Al7P2As3Sb2 (space group R3m, rhombohedral), (10-10) biaxial strain, ε = -3% by TASK -> computed smallest direct gap 1.493 eV
Li2CaO2 (space group P-3m1) by hybrid DFT (HSE06) -> computed smallest direct gap 6.553 eV